Simulation summary

compound; case; functional; remark; surface stress along the cell's 6.46 Å edge (positive if tensile) [N/m]; surface stress perpendicular to the cell's 6.46 Å edge (positive if tensile) [N/m]; magnitude of the shear surface stress along the cell's 6.46 Å edge [N/m]
free-standing wurtzite (P6_3mc) ZnO(0001) slab with 6 cation layers; 2×2 cell, with 2 × (OH⁻ added on the positive face and H⁺ added on the negative face) per 36 Å² cell; r²SCAN+rVV10; not checked against measurements; 1.18; 1.00; 0.03